Compound; Space group; System; Theory; Remark; Result
Ir(111), with a quarter layer of O in fcc hollows (2×2); -; gain peak (mostly the antisymmetric deformation of CH3 bonded to Pt) in the infrared difference spectrum (after less before, reacting groups only, field normal to the surface, 20 cm-1 line width) of the step Pt(MeCp)Me3 → C9H15Pt* + H* (Pt(MeCp)Me3 dissociates at a C-H bond of the ring's methyl), 1.0 nm² cell; r²SCAN+rVV10; "not checked against measurements; the product may have lower forms"; IR intensity gained per cell (single-line equivalent at equal height) 5.8 km/mol
bare Cu(100); -; ordered monolayer of the alcohol C18H38O (R-OH → RO* + ½ H2, R = octadecyl), 3.94 molecules per nm², 1 per cell; rev-vdW-DF2; this kind of calculation missed its lab check; film thickness from the topmost atom of the uncoated substrate to the topmost atom of the monolayer, ignoring hydrogen 17.1 Å
C1 Hf1; Fm-3m; in shear on (001) along [110], other stresses relaxed; r²SCAN; this method missed its lab check; "theoretical strength in shear τth (first local maximum of the Cauchy stress) 32.5 GPa; ratio of ideal shear strength to shear modulus 0.173"
monoclinic ZrO2; P2_1/c; Ta substituting for Zr adjacent to Ca substituting for Zr, charge 0, spin 1/2, about C1 symmetry, nucleus: Ta with 7 O at 1.85 to 2.27 Å, part of the defect, 4.4 Å from the atom with the most spin; r²SCAN on HSE06 geometries; "transition-metal guests' couplings missed their lab check; this charge is never the stable one; the isotropic part lacks core polarization; in a test radical the isotropic part was over 25% off the all-electron value"; axial component b of the ¹⁸¹Ta hyperfine tensor (A∥ = A_iso + 2b) -0.10 MHz
polar orthorhombic (Pca21) Hf0.5Zr0.5O2 with Sn on 6.25% of the cation sites; -; (111) film at -2% biaxial strain, one quasi-random Hf15Zr15Sn2O64 cell, uniform polarization reversal with the polar and spacer layers swapping roles; LDA; not checked against measurements; "activation barrier for ferroelectric switching 45.2 meV per formula unit; end-point energy difference of the switching path (final minus initial) at fixed dopant arrangement -0.3 meV per formula unit; spontaneous polarization Ps (half the switched charge along c) 59.5 μC/cm2"
N1 Ta2; P-31m; interstitial C, another low site, C takes a site of N and pushes that atom out, C next to 6 Ta, host N displaced off the lattice sites, 0.04 Å from the nearest ideal N site; r²SCAN; -; d_min(C-Ta) 2.15 Å
hydroxylated monoclinic HfO2(-111) slab carrying 2.3 bridging and 2.3 terminal OH groups per square nanometer; -; band of the symmetric In-C stretch of CH3 bonded to In (one mode per cell) at the reacting site after the step O-H* + InMe3 → O-InMe2* + CH4, 1.3 nm² cell; rev-vdW-DF2; "not checked against measurements; the product may have lower forms"; out-of-plane IR intensity per cell 17 km/mol
the product complex of the gas-phase protolysis Rh(CH2CHCHCH2)Cp + HI → Rh(CH2CHCHCH2)I + CpH; -; singlet; PBE0-D3(BJ)//ωB97X-D3(BJ); not checked against measurements; relative enthalpy ΔH at 298 K (isolated reactants taken as zero) -54.7 kJ/mol
amorphous indium gallium oxide with an atomic In:Ga ratio of 1:2; -; "O atom (bonded to 2 In and 1 Ga; 2.47 Å from the defect) at an O vacancy (charge +2; the missing O was bonded to 2 In and 1 Ga; nearest metals In at 2.2 Å, In at 2.3 Å, Ga at 2.8 Å, Ga at 3.3 Å and Ga at 3.5 Å)"; LAK on r²SCAN geometries; "such values missed their lab check; a learned potential made the glass; includes a lasting rearrangement of the glass"; electric quadrupole coupling constant C_Q of the O-17 nucleus 6.33 MHz
4H-SiC(11-20), clean before adsorbing 7.5 Br nm⁻²; -; reaction 1/2 Br2(g) → Br(surface), 1.07 nm² cell; rev-vdW-DF2//r²SCAN+rVV10; r2SCAN+rVV10 missed its lab check on metals; "average reaction energy from zero to this coverage -1.59 eV; incremental reaction energy, averaged from 3.7 per nm² up to this coverage -1.44 eV"
amorphous SiO2 surface with 1.4 free OH/nm²; -; "etch step (*O)2Si(OH)2 + H2O(g) → (*O)Si(OH)3 + *OH (H2O breaking the Si-O back bond; once the site has reacted with 1 H2O), at the Si that starts bonded to O at 1.61, O at 1.62, O at 1.63 and O at 1.63 Å, whose 1.63 Å bond breaks, 1.45 nm² cell"; r²SCAN+rVV10; "one patch of a glass that a learned potential made; one site of one small amorphous model; the surface is metastable, as it has a lower form"; "interatomic distance between the newly bonded Si and O atoms in the product 1.65 Å; interatomic distance between the newly bonded O and H atoms in the product 0.98 Å"
Ti3SiC2; P63/mmc; Ta on Ti's site, the lowest of the inequivalent sites; PBEsol on r²SCAN geometries; not checked against measurements; heat of solution of tantalum (references: bulk Ta and bulk Ti) 0.07 eV